DFT results

With HSE06, we obtain for lead incorporated on the silver sublattice (Pb_Ag) in Ag2Au10La (space group P-1, #2) (1 in 4) a density of states N(E) averaged over approximately EF ± 0.4 eV of 0.287 states/eV per atom.